Relaxed structures from a DFT study of an O vacancy near the interface of monoclinic ZrO2(001) on amorphous SiO2

They can include metastable forms and reference structures, such as a clean host or a free molecule. Learned potentials proposed many of the starting structures, and made any amorphous part.

A reaction's end (H2O177Si39Zr50), relaxed in r2SCAN:
268
Lattice="11.5549 0 0 0.1303 11.6515 0 0 0 26.6745" pbc="T T T"
O 0.559 4.121 0.046
O 10.605 1.852 0.095
O 2.91 8.711 0.088
O 8.028 8.918 0.099
O 3.487 11.415 0.061
O 1.191 6.806 0.202
O 6.214 4.194 0.295
O 2.801 2.294 0.491
O 9.758 5.35 0.542
O 0.607 9.388 0.492
O 7.516 0.275 0.605
Zr 5.745 11.491 0.657
O 5.487 7.068 0.772
Zr 3.557 6.824 0.985
Zr 10.092 9.085 0.978
Zr 0.807 2.255 1.235
Zr 7.832 4.53 1.221
Zr 9.201 0.795 1.392
Zr 4.775 3.215 1.383
Zr 2.44 10.184 1.547
Zr 0.151 5.634 1.587
Zr 6.879 8.051 1.662
O 1.214 0.324 1.786
O 8.389 2.72 1.808
O 3.66 4.922 1.765
O 5.923 9.816 1.889
O 10.754 7.429 2.025
O 5.514 1.466 2.365
O 10.208 10.788 2.408
O 7.809 6.218 2.458
O 0.921 3.815 2.556
O 3.32 8.446 2.581
O 8.698 8.735 2.727
O 10.912 1.759 2.757
O 6.353 4.048 2.828
O 1.742 6.327 2.819
O 3.904 11.058 2.783
O 3.551 2.868 3.235
O 10.416 5.167 3.241
O 8.19 0.566 3.281
O 1.253 9.819 3.273
O 5.934 7.649 3.501
Zr 0.221 0.009 3.682
Zr 7.205 2.321 3.705
Zr 2.653 4.654 3.73
Zr 9.583 7.038 3.731
Zr 4.887 9.436 3.768
Zr 4.008 1.068 4.034
Zr 1.794 8.012 4.143
Zr 8.743 10.399 4.102
Zr 10.949 3.391 4.169
Zr 6.376 5.742 4.171
O 1.957 0.781 4.44
O 8.936 3.05 4.535
O 4.368 5.424 4.501
O 6.721 10.111 4.485
O 11.331 7.606 4.602
O 5.9 1.34 5.053
O 1.31 3.672 5.13
O 8.278 5.989 5.126
O 10.627 10.649 5.07
O 3.671 8.328 5.183
O 11.251 1.485 5.378
O 6.665 3.817 5.407
O 2.094 6.127 5.446
O 9.04 8.463 5.399
O 4.424 10.819 5.376
O 3.615 2.087 5.927
O 1.373 9.073 5.94
O 8.347 11.434 5.939
O 10.575 4.45 5.976
O 6.001 6.667 6.069
Zr 1.607 1.746 6.335
Zr 6.337 11.063 6.335
Zr 8.548 4.097 6.38
Zr 3.962 6.415 6.418
Zr 10.943 8.7 6.384
Zr 9.977 0.429 6.742
Zr 5.353 2.782 6.738
Zr 0.775 5.105 6.816
Zr 7.757 7.419 6.804
Zr 3.131 9.745 6.779
O 6.788 9.218 7.141
O 2.166 11.548 7.096
O 9.076 2.284 7.2
O 4.417 4.587 7.189
O 11.43 6.925 7.284
O 6.251 1.081 7.696
O 10.96 10.38 7.69
O 1.65 3.392 7.758
O 8.625 5.723 7.789
O 4.023 8.036 7.806
O 0.105 1.294 8.017
O 7.074 3.662 8.019
O 4.831 10.617 7.979
O 2.468 5.964 8.091
O 9.437 8.266 8.076
O 8.861 0.089 8.551
O 4.295 2.463 8.583
O 2.009 9.378 8.555
O 11.203 4.734 8.665
O 6.684 7.101 8.708
Zr 7.97 1.907 8.96
Zr 3.339 4.252 9.036
Zr 5.707 8.899 8.995
Zr 1.093 11.207 8.963
Zr 10.318 6.593 9.11
Zr 4.744 0.629 9.342
Zr 0.158 2.914 9.427
Zr 7.116 5.265 9.443
Zr 9.445 9.934 9.403
Zr 2.514 7.622 9.501
O 2.73 0.265 9.724
O 7.453 9.581 9.791
O 5.123 4.953 9.922
O 9.706 2.421 9.986
O 0.536 7.144 9.982
O 6.658 0.857 10.309
O 11.329 10.195 10.272
O 2.021 3.201 10.364
O 8.986 5.48 10.418
O 4.444 7.812 10.45
O 0.456 0.983 10.65
O 7.355 3.367 10.569
O 5.176 10.323 10.575
O 2.856 5.638 10.706
O 9.774 7.971 10.807
O 4.386 1.628 11.147
O 2.104 8.917 11.169
O 9.02 11.054 11.185
O 11.333 3.925 11.315
Zr 2.341 1.228 11.597
Zr 9.275 3.788 11.561
O 6.753 6.191 11.61
Zr 4.756 5.976 11.714
Zr 7.094 10.532 11.682
Zr 0.113 8.301 11.78
Zr 6.261 2.177 11.901
Zr 3.861 9.553 11.963
Zr 10.808 11.582 11.966
Zr 1.576 4.633 12.116
O 2.986 11.233 12.415
Zr 8.478 7.116 12.486
O 7.586 8.844 12.488
O 5.131 3.851 12.629
O 1.483 6.918 12.639
O 11.047 9.879 12.798
O 8.054 2.813 12.945
O 2.611 2.921 12.915
O 7.202 0.585 12.969
O 4.02 7.786 13.07
O 9.404 5.022 13.151
O 5.446 10.56 13.163
O 0.61 0.681 13.292
O 10.583 7.13 13.284
O 3.326 5.453 13.355
Si 4.072 3.082 13.624
Si 8.563 1.377 13.68
O 4.815 1.569 13.695
O 0.448 4.817 13.713
Si 2.739 6.945 13.658
Si 10.653 5.63 14.017
Si 5.059 0.017 14.32
O 1.572 9.922 14.351
O 8.171 7.003 14.478
Si 0.817 11.394 14.601
O 3.927 3.539 15.123
O 2.303 7.485 15.125
O 3.922 11.125 15.129
O 10.886 11.09 15.202
O 8.202 1.632 15.301
O 6.139 0.183 15.491
O 10.468 5.402 15.611
Si 1.613 8.876 15.609
O 9.055 9.187 15.668
O 1.534 0.401 15.834
Si 8.339 7.732 15.894
O 11.63 8.706 16.064
Si 10.449 9.836 16.135
Si 6.922 1.354 16.275
Si 2.935 11.192 16.387
H 10.614 2.429 16.47
O 6.009 2.706 16.499
O 6.881 7.896 16.544
H 11.335 2.279 16.57
Si 4.628 3.57 16.567
O 2.476 9.663 16.749
O 4.792 5.145 16.895
O 9.182 6.971 17.083
Si 10.378 5.887 17.151
O 3.46 0.286 17.649
O 3.525 2.944 17.562
O 0.234 6.55 17.588
O 10.329 10.381 17.632
O 4.658 7.729 17.735
O 7.239 0.757 17.754
Si 6.158 8.363 17.893
Si 4.263 6.175 18.036
O 6.38 9.954 17.98
O 10.122 4.745 18.315
O 2.683 6.058 18.278
Si 3.098 1.665 18.433
O 1.52 1.655 18.753
Si 7.084 11.173 18.786
Si 1.229 6.434 18.85
Si 10.131 10.707 19.185
O 6.724 7.749 19.299
O 5.057 5.701 19.361
O 10.795 0.418 19.534
O 8.527 10.808 19.46
O 1.287 7.831 19.645
O 4 1.741 19.755
Si 10.825 4.429 19.775
O 0.651 5.282 19.831
Si 0.396 1.479 19.912
O 5.994 11.496 19.938
O 11.184 2.885 20.044
O 10.822 9.526 20.061
Si 6.223 6.475 20.157
O 7.47 5.495 20.406
O 1.834 10.224 20.506
Si 0.73 9.024 20.557
Si 4.847 0.798 20.746
O 9.878 4.852 21.023
O 1.193 1.004 21.267
O 5.849 1.744 21.579
Si 8.404 5.018 21.634
O 5.556 6.868 21.592
Si 2.223 11.336 21.639
O 3.829 11.646 21.606
O 5.287 4.245 22.067
O 0.595 8.558 22.109
O 7.802 3.596 22.204
Si 6.29 3.026 22.433
Si 5.104 5.743 22.667
O 8.372 6.181 22.789
O 1.751 10.697 23.078
O 3.604 5.87 23.19
Si 0.785 9.417 23.466
O 6.096 2.509 23.965
O 6.066 5.874 23.965
O 10.906 9.901 24.015
Si 7.473 6.631 24.079
O 7.226 8.208 24.311
O 10.227 0.7 24.386
O 1.721 4.728 24.407
O 11.358 2.996 24.468
O 8.395 10.473 24.535
O 3.562 1.447 24.631
Si 3.238 5.202 24.629
O 1.371 8.475 24.643
O 10.794 5.516 24.812
Si 9.919 10.852 24.851
Si 4.834 2.451 24.952
O 4.157 3.91 25.002
Si 0.345 4.383 25.112
Si 11.204 1.615 25.25
Si 7.382 9.476 25.329
O 8.226 6.061 25.408
O 1.146 1.051 25.694
O 6.044 10.266 25.746
O 3.469 6.239 25.793
Si 9.786 6.249 25.839
Si 2.777 1.091 26.011
O 10.23 7.765 26.057
Si 1.409 8.29 26.242
O 5.265 1.848 26.412
O 10.067 10.853 26.472

A reaction's end (H2O177Si39Zr50), relaxed in r2SCAN:
268
Lattice="11.5549 0 0 0.1303 11.6515 0 0 0 26.6745" pbc="T T T"
O 0.564 4.119 0.037
O 10.612 1.849 0.085
O 2.921 8.709 0.086
O 8.04 8.911 0.089
O 3.499 11.415 0.051
O 1.205 6.803 0.201
O 6.239 4.194 0.289
O 2.818 2.296 0.487
O 9.768 5.351 0.529
O 0.619 9.391 0.492
O 7.524 0.266 0.615
Zr 5.754 11.486 0.665
O 5.502 7.066 0.77
Zr 3.571 6.825 0.988
Zr 10.106 9.084 0.974
Zr 0.819 2.258 1.222
Zr 7.854 4.526 1.22
Zr 9.217 0.791 1.389
Zr 4.801 3.214 1.377
Zr 2.462 10.189 1.542
Zr 0.17 5.635 1.581
Zr 6.901 8.041 1.657
O 1.233 0.325 1.772
O 8.405 2.713 1.797
O 3.688 4.92 1.758
O 5.954 9.809 1.888
O 10.774 7.43 2.016
O 5.542 1.468 2.362
O 10.233 10.787 2.404
O 0.948 3.818 2.543
O 7.836 6.217 2.457
O 3.349 8.451 2.577
O 10.932 1.765 2.741
O 8.721 8.735 2.721
O 6.378 4.051 2.825
O 1.775 6.333 2.803
O 3.941 11.065 2.763
O 3.587 2.873 3.23
O 10.449 5.177 3.238
O 8.225 0.571 3.292
O 1.286 9.828 3.268
O 5.963 7.648 3.499
Zr 0.249 0.017 3.667
Zr 7.239 2.328 3.704
Zr 2.688 4.66 3.718
Zr 9.613 7.043 3.728
Zr 4.92 9.439 3.759
Zr 4.047 1.072 4.027
Zr 1.83 8.017 4.136
Zr 8.774 10.395 4.098
Zr 10.979 3.396 4.156
Zr 6.41 5.743 4.172
O 1.993 0.794 4.419
O 8.963 3.089 4.5
O 4.403 5.428 4.497
O 6.752 10.11 4.48
O 11.366 7.618 4.586
O 5.942 1.339 5.053
O 1.347 3.683 5.112
O 8.314 5.994 5.126
O 10.663 10.656 5.058
O 3.712 8.332 5.179
O 11.281 1.493 5.347
O 6.698 3.823 5.41
O 2.135 6.145 5.429
O 9.075 8.464 5.394
O 4.458 10.825 5.365
O 3.658 2.097 5.918
O 1.415 9.082 5.93
O 10.614 4.438 5.979
O 8.385 11.394 5.952
O 6.042 6.673 6.07
Zr 1.643 1.769 6.304
Zr 6.375 11.059 6.33
Zr 8.583 4.104 6.377
Zr 4.003 6.426 6.413
Zr 10.982 8.713 6.374
Zr 10.015 0.436 6.72
Zr 5.395 2.784 6.738
Zr 0.816 5.135 6.796
Zr 7.798 7.419 6.807
Zr 3.176 9.748 6.768
O 9.037 2.245 7.104
O 6.825 9.215 7.145
O 2.216 11.562 7.067
O 4.467 4.595 7.182
O 11.467 6.95 7.263
O 6.295 1.076 7.697
O 1.705 3.413 7.73
O 11.007 10.389 7.676
O 8.675 5.728 7.789
O 4.073 8.049 7.805
O 0.151 1.323 7.96
O 7.119 3.672 8.044
O 4.878 10.621 7.976
O 2.52 5.984 8.076
O 9.472 8.282 8.078
O 2.056 9.4 8.544
O 8.939 0.114 8.569
O 4.352 2.469 8.583
O 11.299 4.799 8.634
O 6.737 7.104 8.727
Zr 8.019 1.922 8.943
Zr 1.154 11.243 8.909
Zr 3.406 4.273 9.026
Zr 5.75 8.9 8.998
Zr 10.357 6.602 9.12
Zr 4.814 0.628 9.333
Zr 0.228 2.969 9.368
Zr 9.482 9.938 9.394
Zr 7.199 5.274 9.477
Zr 2.544 7.639 9.498
O 2.801 0.275 9.697
O 9.752 2.63 9.739
O 7.495 9.618 9.793
O 5.183 4.934 9.947
O 0.575 7.181 9.979
O 11.379 10.252 10.244
O 6.712 0.872 10.335
O 2.102 3.227 10.338
O 9.052 5.502 10.429
O 4.484 7.827 10.456
O 0.537 1.03 10.564
O 7.438 3.351 10.638
O 5.224 10.333 10.583
O 2.905 5.672 10.69
O 9.817 8.014 10.803
O 4.442 1.645 11.148
O 11.41 3.995 11.246
O 2.141 8.939 11.167
O 9.057 11.09 11.213
Zr 2.4 1.256 11.549
Zr 9.374 3.667 11.601
O 6.79 6.196 11.596
Zr 4.79 5.998 11.705
Zr 7.143 10.534 11.701
Zr 0.147 8.334 11.804
Zr 10.889 11.621 11.829
Zr 6.281 2.205 11.906
Zr 3.888 9.573 11.963
H 10.055 1.867 12.08
Zr 1.612 4.658 12.084
Zr 8.527 7.087 12.444
O 3.009 11.262 12.399
O 7.624 8.835 12.458
O 1.518 6.933 12.641
O 5.156 3.849 12.665
O 11.071 9.911 12.772
O 2.63 2.928 12.883
O 7.227 0.613 13.071
O 8.045 2.87 13.097
O 9.46 5.015 13.11
O 4.042 7.818 13.085
O 5.485 10.586 13.17
O 0.58 0.648 13.273
O 3.374 5.471 13.347
O 10.61 7.136 13.291
Si 4.068 3.085 13.634
O 4.821 1.576 13.721
O 0.492 4.816 13.697
Si 2.772 6.955 13.662
H 9.594 0.881 13.945
Si 8.284 1.52 13.974
Si 10.693 5.624 13.995
Si 5.038 0.018 14.333
O 1.556 9.866 14.335
O 8.143 6.97 14.433
Si 0.779 11.331 14.56
O 3.828 3.505 15.134
O 2.321 7.462 15.14
O 3.885 11.089 15.082
O 10.874 11.029 15.228
O 7.959 1.813 15.54
O 6.061 0.187 15.567
O 10.487 5.38 15.587
Si 1.613 8.846 15.616
O 9.057 9.118 15.66
O 1.496 0.373 15.78
Si 8.295 7.684 15.856
O 11.637 8.67 16.095
Si 10.436 9.776 16.157
Si 2.9 11.189 16.342
Si 6.694 1.368 16.467
O 6.837 7.908 16.501
Si 4.404 3.575 16.626
O 5.743 2.661 16.709
O 2.465 9.664 16.743
O 4.638 5.144 16.896
O 9.091 6.878 17.048
Si 10.326 5.841 17.128
O 3.437 0.329 17.57
O 3.25 2.996 17.595
O 0.139 6.552 17.617
O 4.605 7.725 17.711
O 10.258 10.316 17.656
O 7.079 0.752 17.905
Si 6.11 8.342 17.86
Si 4.176 6.191 18.044
O 6.291 9.934 17.989
O 10.087 4.674 18.27
O 2.602 6.094 18.292
Si 2.985 1.639 18.423
O 1.425 1.494 18.779
Si 1.144 6.429 18.868
Si 6.973 11.109 18.87
Si 10.037 10.647 19.208
O 6.691 7.716 19.254
O 4.987 5.706 19.354
O 8.433 10.729 19.487
O 10.665 0.376 19.566
O 3.948 1.704 19.703
Si 10.774 4.386 19.744
O 1.206 7.814 19.677
O 0.595 5.243 19.821
Si 0.289 1.413 19.933
O 11.125 2.844 20.017
O 5.887 11.392 20.034
Si 6.179 6.462 20.133
O 10.737 9.486 20.1
O 7.416 5.469 20.376
O 1.748 10.217 20.528
Si 0.655 9.005 20.588
Si 4.758 0.785 20.752
O 9.826 4.827 20.982
O 1.065 0.978 21.311
O 5.772 1.758 21.54
O 3.593 0.032 21.626
Si 8.359 4.999 21.601
O 5.537 6.873 21.575
Si 2.13 11.331 21.664
O 5.262 4.257 22.068
O 0.545 8.532 22.137
O 7.765 3.574 22.167
Si 6.25 3.019 22.407
Si 5.093 5.758 22.664
O 8.347 6.167 22.752
O 1.697 10.681 23.105
O 3.597 5.887 23.197
Si 0.747 9.392 23.489
O 6.086 2.487 23.936
O 6.062 5.894 23.956
O 10.869 9.868 24.041
Si 7.478 6.635 24.057
O 7.246 8.215 24.293
O 10.243 0.688 24.377
O 1.735 4.71 24.405
O 11.358 2.994 24.459
O 8.378 10.498 24.543
O 3.565 1.449 24.625
Si 3.246 5.199 24.631
O 1.364 8.456 24.65
O 10.812 5.519 24.801
Si 4.84 2.446 24.944
Si 9.907 10.856 24.858
O 4.177 3.912 24.991
Si 0.352 4.378 25.103
Si 11.212 1.612 25.243
Si 7.382 9.475 25.327
O 8.245 6.063 25.376
O 1.156 1.058 25.691
O 3.476 6.231 25.799
Si 9.799 6.25 25.826
O 6.041 10.253 25.754
Si 2.787 1.092 26.008
O 10.245 7.763 26.055
Si 1.418 8.287 26.248
O 5.281 1.847 26.402
O 10.066 10.859 26.476

A reaction's end (O177Si39Zr50), relaxed in r2SCAN:
266
Lattice="11.5549 0 0 0.1303 11.6515 0 0 0 26.6745" pbc="T T T"
O 10.602 1.855 0.1
O 0.555 4.124 0.05
O 2.908 8.714 0.092
O 8.026 8.921 0.102
O 3.485 11.42 0.064
O 1.189 6.81 0.206
O 6.213 4.197 0.3
O 2.8 2.298 0.496
O 9.756 5.355 0.544
O 0.605 9.391 0.496
O 7.514 0.278 0.609
Zr 5.743 11.494 0.661
O 5.484 7.071 0.776
Zr 3.554 6.828 0.99
Zr 10.09 9.089 0.982
Zr 0.805 2.258 1.239
Zr 7.831 4.533 1.226
Zr 9.199 0.798 1.397
Zr 4.774 3.218 1.387
Zr 0.149 5.637 1.591
Zr 2.438 10.188 1.551
Zr 6.876 8.054 1.665
O 1.212 0.327 1.789
O 8.388 2.723 1.813
O 3.659 4.925 1.77
O 5.921 9.819 1.893
O 10.752 7.432 2.029
O 5.512 1.47 2.369
O 10.206 10.791 2.412
O 7.807 6.222 2.462
O 0.919 3.818 2.559
O 3.317 8.449 2.585
O 8.696 8.739 2.731
O 10.91 1.763 2.761
O 6.351 4.052 2.832
O 1.74 6.331 2.823
O 3.902 11.062 2.787
O 3.55 2.872 3.24
O 10.413 5.17 3.244
O 8.188 0.569 3.285
O 1.251 9.823 3.277
O 5.932 7.652 3.505
Zr 0.219 0.013 3.686
Zr 7.203 2.325 3.709
Zr 2.651 4.657 3.734
Zr 9.581 7.041 3.735
Zr 4.885 9.439 3.772
Zr 4.006 1.071 4.038
Zr 1.792 8.015 4.147
Zr 8.741 10.403 4.106
Zr 10.947 3.395 4.173
Zr 6.373 5.746 4.175
O 1.955 0.784 4.444
O 8.934 3.054 4.539
O 4.366 5.427 4.505
O 6.719 10.115 4.489
O 11.328 7.609 4.606
O 5.898 1.343 5.057
O 1.308 3.675 5.134
O 8.276 5.993 5.13
O 10.625 10.652 5.074
O 3.669 8.332 5.187
O 11.249 1.489 5.382
O 6.663 3.82 5.411
O 2.092 6.131 5.449
O 9.038 8.466 5.403
O 4.422 10.823 5.38
O 3.613 2.091 5.931
O 1.37 9.076 5.944
O 8.345 11.437 5.943
O 10.573 4.453 5.98
O 5.999 6.671 6.072
Zr 1.605 1.75 6.339
Zr 6.335 11.066 6.339
Zr 8.546 4.101 6.384
Zr 3.959 6.419 6.422
Zr 10.941 8.703 6.388
Zr 9.975 0.432 6.746
Zr 5.351 2.786 6.741
Zr 0.773 5.108 6.82
Zr 7.754 7.423 6.808
Zr 3.129 9.748 6.783
O 6.786 9.222 7.145
O 2.164 11.551 7.1
O 9.074 2.287 7.204
O 4.415 4.59 7.193
O 11.428 6.928 7.288
O 6.249 1.084 7.7
O 10.958 10.384 7.693
O 1.648 3.395 7.761
O 8.623 5.726 7.793
O 4.021 8.04 7.809
O 0.103 1.297 8.021
O 7.072 3.665 8.023
O 4.829 10.62 7.983
O 2.466 5.967 8.094
O 9.434 8.269 8.081
O 8.858 0.092 8.555
O 4.293 2.467 8.586
O 2.006 9.382 8.559
O 11.201 4.738 8.669
O 6.681 7.105 8.712
Zr 7.967 1.911 8.964
Zr 3.337 4.256 9.04
Zr 5.704 8.902 8.999
Zr 1.09 11.211 8.967
Zr 10.316 6.596 9.114
Zr 4.742 0.633 9.346
Zr 0.156 2.917 9.43
Zr 7.114 5.268 9.446
Zr 9.442 9.938 9.408
Zr 2.511 7.625 9.505
O 2.728 0.269 9.727
O 7.45 9.583 9.796
O 5.121 4.957 9.926
O 9.704 2.424 9.989
O 0.533 7.147 9.986
O 6.656 0.86 10.313
O 11.326 10.198 10.275
O 2.019 3.205 10.367
O 8.984 5.482 10.421
O 4.441 7.816 10.454
O 7.353 3.371 10.572
O 5.174 10.327 10.58
O 0.454 0.987 10.653
O 2.854 5.643 10.709
O 9.771 7.973 10.812
O 4.383 1.632 11.15
O 2.102 8.921 11.172
O 9.017 11.057 11.189
O 11.332 3.928 11.318
Zr 2.339 1.232 11.6
Zr 9.273 3.79 11.564
O 6.752 6.195 11.613
Zr 4.754 5.98 11.717
Zr 7.091 10.534 11.687
Zr 0.111 8.305 11.785
Zr 6.259 2.181 11.905
Zr 3.858 9.557 11.967
Zr 10.805 11.587 11.969
Zr 1.575 4.637 12.118
O 2.981 11.237 12.418
Zr 8.474 7.119 12.491
O 7.583 8.847 12.494
O 5.129 3.857 12.631
O 1.481 6.923 12.643
O 11.045 9.883 12.802
O 8.051 2.817 12.949
O 2.61 2.926 12.919
O 7.199 0.588 12.973
O 4.018 7.79 13.073
O 9.404 5.025 13.153
O 5.44 10.565 13.169
O 0.604 0.686 13.298
O 10.58 7.134 13.291
O 3.324 5.458 13.358
Si 4.071 3.088 13.628
Si 8.561 1.38 13.683
O 4.816 1.576 13.697
O 0.447 4.821 13.715
Si 2.738 6.95 13.661
Si 10.651 5.633 14.02
Si 5.054 0.024 14.325
O 1.568 9.928 14.356
O 8.165 7 14.482
Si 0.81 11.398 14.606
O 3.927 3.545 15.127
O 2.304 7.491 15.129
O 3.913 11.143 15.132
O 10.879 11.092 15.208
O 8.204 1.632 15.304
O 6.136 0.189 15.495
O 10.47 5.398 15.614
Si 1.612 8.881 15.613
O 9.054 9.179 15.671
O 1.521 0.407 15.842
Si 8.334 7.727 15.898
O 11.63 8.708 16.068
Si 10.446 9.834 16.138
Si 6.922 1.359 16.278
Si 2.926 11.203 16.391
O 6.01 2.711 16.502
O 6.876 7.898 16.548
Si 4.629 3.575 16.571
O 2.474 9.671 16.752
O 4.792 5.151 16.898
O 9.172 6.96 17.086
Si 10.373 5.881 17.153
O 3.526 2.952 17.567
O 0.223 6.553 17.596
O 10.322 10.374 17.637
O 3.451 0.294 17.655
O 4.652 7.734 17.738
O 7.238 0.76 17.757
Si 6.153 8.367 17.897
Si 4.257 6.18 18.038
O 6.378 9.957 17.983
O 10.125 4.731 18.311
O 2.676 6.062 18.274
Si 3.093 1.675 18.438
O 1.514 1.67 18.758
Si 7.082 11.177 18.789
Si 1.223 6.434 18.853
Si 10.127 10.707 19.189
O 6.717 7.753 19.302
O 5.046 5.707 19.366
O 10.796 0.417 19.53
O 8.524 10.811 19.465
O 1.282 7.828 19.652
O 3.993 1.747 19.761
Si 10.822 4.426 19.778
O 0.649 5.278 19.832
Si 0.393 1.48 19.917
O 5.991 11.502 19.94
O 11.175 2.883 20.056
O 10.819 9.527 20.067
Si 6.216 6.479 20.16
O 7.462 5.497 20.406
O 1.832 10.222 20.51
Si 0.727 9.023 20.562
Si 4.843 0.802 20.749
O 9.871 4.859 21.02
O 1.19 1.002 21.27
O 5.845 1.747 21.583
Si 8.399 5.022 21.633
O 5.551 6.872 21.597
Si 2.221 11.335 21.642
O 3.827 11.647 21.609
O 5.284 4.248 22.071
O 0.592 8.559 22.114
O 7.798 3.6 22.205
Si 6.287 3.029 22.436
Si 5.101 5.746 22.671
O 8.368 6.186 22.788
O 1.75 10.697 23.082
O 3.601 5.873 23.195
Si 0.782 9.418 23.47
O 6.094 2.513 23.968
O 6.065 5.878 23.968
O 10.904 9.904 24.02
Si 7.471 6.635 24.079
O 7.223 8.212 24.313
O 10.225 0.702 24.39
O 1.72 4.727 24.413
O 11.352 3 24.472
O 8.393 10.476 24.539
O 3.56 1.452 24.635
Si 3.236 5.204 24.634
O 1.368 8.477 24.647
O 10.794 5.521 24.815
Si 9.917 10.855 24.855
Si 4.833 2.455 24.956
O 4.157 3.914 25.007
Si 0.343 4.386 25.116
Si 11.201 1.619 25.255
Si 7.38 9.479 25.332
O 8.226 6.066 25.407
O 1.144 1.057 25.699
O 3.466 6.242 25.798
Si 9.785 6.254 25.841
O 6.042 10.269 25.75
Si 2.775 1.095 26.015
O 10.229 7.769 26.061
Si 1.407 8.293 26.247
O 5.264 1.851 26.415
O 10.064 10.856 26.476
